Calculated properties

Formula	Space group	Theory	Average bond length from In to its 7 closest atoms [Å]
InSeO3F	P21/m, no. 11	r2SCAN meta-GGA	2.196